BeCd2Se2Te [P3m1]
functional: HSE06 hybrid DFT
theoretical band gap: 1.89 eV

SbICl6 [P-421m]
functional: HSE06+D3
theoretical band gap: 1.42 eV